compound, system, method, remark, shortest Ti–N bond length [Å], Ti-N bond length (max) [Å], Ti–Cl bond length to the adsorbate [Å]
bare TiN(100), "surface Ti atom (bonded to 5 N, and to Cl of the adsorbate; 0.1 Å above the adsorbate-free surface's top heavy atom) beside the adsorbed product of the step HfCl4 → HfCl3* + Cl*, coverage 0.86 per nm²", r2SCAN+rVV10, the program warned about the relaxation's electronic state; the product may have lower forms, 2.06, 2.20, 2.35